r²SCAN run on amorphous InGaZnO4 (a-InGaZnO4), O atom (bonded to 1 In, 2 Ga and 1 Zn; 3.89 Å from the defect) at interstitial H (charge -1; as a hydroxyl; nearest metals Zn at 2.4 Å, Zn at 2.4 Å, Zn at 2.5 Å, In at 2.7 Å and Ga at 2.8 Å) (remark: such values missed their lab check; a learned potential made the glass; metals trap two of the electrons, and in HSE06 such forms are almost never as stable as charge +1; includes a lasting rearrangement of the glass) finished: ¹⁷O quadrupolar coupling constant C_Q = 3.36 MHz, electric-field-gradient (EFG) asymmetry η = 0.67